amorphous InGaZnO4 with a low mass density of 5.53 g cm⁻³, O atom (neighbours Ga at 1.88 Å (which has 4 O), In at 2.12 Å (5 O), In at 2.18 Å (5 O); 2.89 Å from the defect) at an O vacancy (charge +2; the missing O was bonded to 3 In; nearest metals In at 2.3 Å, In at 2.4 Å, In at 3.0 Å, Ga at 3.5 Å and In at 3.6 Å) by LAK with a full core hole on r2SCAN geometries (remark: such values missed their lab check; a learned potential made the glass; includes a lasting rearrangement of the glass) -> shift of the onset of the O K-edge absorption (relative to the same atom without the defect) -0.22 eV, shift of the centroid of the O K-edge absorption (relative to the same atom without the defect) -0.02 eV